Computed values

Cd2Sn2Sb3As [C2], (100) surface, ending in half a plane of Sb over CdSn
functional: r2SCAN+rVV10
tensile surface stress averaged over directions: 0.9 N/m